Computed values

1. gallium aluminum nitride Ga<sub>2</sub>AlN<sub>3</sub> (space group P3m1): r2SCAN+D3(BJ) volume 11 Å^3/atom